DFT results

According to rVV10, trigonal ReSe₂Te₂W [P3m1] has a net magnetic moment μ of 0.1 μB/atom.

According to r²SCAN+rVV10, Ni3In [Pm-3m] (+2.4% uniaxial strain along [001]) has a net magnetic moment μ of 0.2 μB/atom.

According to HSE06 hybrid DFT, rhombohedral C₂CdNiO₆ [R3̄] (-1% biaxial strain in the (0001) plane) has a net magnetic moment μ of 0.2 μB/atom.

At the HSE06 hybrid DFT level, rhombohedral bismuth chromium aluminum oxide Bi₂CrAlO₆ [R3] (on the lattice of Bi2CrGaO6) shows a net magnetic moment μ of 0.3 μB/atom.

According to HSE06 hybrid DFT, tetragonal calcium rhodium cobalt phosphide CaRhCoP₂ [I4̄m2] (+3% shear strain between [110] and [001]) (remark: doubtful: the cells may differ in a second way, such as a distortion that only some of them made, so their differences needn't come from the stated change) has a net magnetic moment μ of 0.3 μB/atom.

At the OFR2 level, MnRu3Ga2 [P-3m1] (on the lattice of MnNi3Ga2) shows a net magnetic moment μ of 0.4 μB/atom.

According to v2-sregTM, tetragonal intermetallic ScMnAu₄ [P4/mmm] has a net magnetic moment μ of 0.6 μB/atom.

According to PBEsol+U+SOC, trigonal vanadium tin platinum sulfide V₂SnPtS₈ [P3m1] has a net magnetic moment μ of 0.2 μB/atom.

According to rVV10, trigonal Se₂Te₂VW [P3m1] has a net magnetic moment μ of 0.1 μB/atom.

At the PBEsol+SOC level, VSe2 [P42/mnm] shows a net magnetic moment μ of 0.1 μB/atom.

At the MS-PBEl level, hexagonal iron telluride FeTe [P6₃/mmc] shows a net magnetic moment μ of 0.8 μB/atom.

According to DFT-LDA, VMnIrNi [Pmmm] (remark: doubtful) has a net magnetic moment μ of 0.4 μB/atom.

At the r²SCAN+D3(BJ) level, trigonal ordered VS₁.₂₅Te₀.₇₅ [P3m1] shows a net magnetic moment μ of 0.4 μB/atom.

At the TPSS level, Ir3WO8 [Immm] shows a net magnetic moment μ of 0.0 μB/atom.

At the DFT (PBEsol) level, tetragonal intermetallic CoPt₄Ni [P4/mmm] (+0.75% uniaxial strain along [100]) shows a net magnetic moment μ of 0.7 μB/atom.

According to r²SCAN-L, Co2CuAl [Fm-3m] (on the lattice of Rh2CuAl) has a net magnetic moment μ of 0.6 μB/atom.

According to TASK, trigonal chromium cadmium indium fluoride CrCdInF₆ [P312] has a net magnetic moment μ of 0.3 μB/atom.

According to DFT (PBEsol), La2Mn2O3Te2 [I4/mmm] (-2.4% biaxial strain in the (100) plane, other dimensions held) has a net magnetic moment μ of 0.0 μB/atom.

At the r2SCAN meta-GGA level, TaNb5Fe2 [I4/mmm] shows a net magnetic moment μ of 0.2 μB/atom.

At the optB88-vdW level, monoclinic intermetallic PtCo₄Pd [P2/m] shows a net magnetic moment μ of 1.2 μB/atom.

At the HSE06 hybrid DFT level, tetragonal zirconium cobalt arsenide ZrCo₂As₂ [I4/mmm] shows a net magnetic moment μ of 0.3 μB/atom.

At the AM05 level, cubic intermetallic MoCr₂Al [Fm3̄m] shows a net magnetic moment μ of 0.7 μB/atom.

According to DFT (PBEsol), tetragonal cesium nickel fluoride Cs₂NiF₅ [P4/mmm] has a net magnetic moment μ of 0.0 μB/atom.

According to DFT (PBEsol), rhombohedral calcium nickel oxide CaNi₄O₈ [R3̄m] has a net magnetic moment μ of 0.1 μB/atom.